GaCr3C2 (P63/mmc, no. 194) / r²SCAN / magnetic moment: 0.38 μ_B/atom
ScSr2SbO6 (P21/c, no. 14) / HSE06 / magnetic moment: 0.00 μ_B/atom
Zr5Sn3O (P63/mcm) / r²SCAN / magnetic moment: 0.00 μ_B/atom
Y3LiTe4 (I4/mmm, no. 139) / PBEsol / magnetic moment: 0.00 μ_B/atom